| compound | system | method | remark | result |
|---|---|---|---|---|
| zinc oxide (ZnO) | Na atom occupying a Zn lattice site paired with a F atom occupying an O lattice site (Na_Zn–F_O), charge 0, atom: O with 3 Zn at 1.91 to 1.92 Å and 1 Na at 2.16 Å, 2.2 Å from the defect | DFT-r2SCAN | - | Bader charge of O (ground state) -1.29 e; change in the Bader charge of O (from the perfect crystal) -0.02 e |
| a-Si3N4 with an areal density of 4.3 per nm² for NH2 and 4.3 per nm² for NH | reaction [C2F3O2]* + Ru(EtCp)2 → EtCp* + [C2F3O2]Ru(EtCp) (Ru(EtCp)2 = bis(ethylcyclopentadienyl)ruthenium) at a full inhibitor layer of CF3COOH (bound by CF3COOH + NH2* → C2O2F3* + NH3; 3.4 per nm²), less one molecule per cell,, 1.16 nm² cell, gas at 10 Pa | transition-state theory on rev-vdW-DF2//r²SCAN+rVV10 | not checked against measurements; from a constrained structure, not a true saddle; its edge-sharing tetrahedra may be unusually reactive; one patch of a glass that a learned potential made; the slab has a lower form; with estimated vibrations | log10 of the rate constant of the reaction from the adsorbed state in s⁻¹ (250 °C) -34.0 |